At the PBEsol on HSE06 geometries level, a complex of a vanadium substitutional on silicon and a carbon vacancy in 4H-CSi (4H polytype, charge +1, spin 1, on the hexagonal site of C and the hexagonal site of Si, about C3v symmetry, nucleus: V with 3 C at 2.01 to 2.02 Å, part of the defect and with the most spin) (remark: not checked against measurements) shows a quadrupole coupling eQVzz/h of ⁵¹V of -2.58 MHz.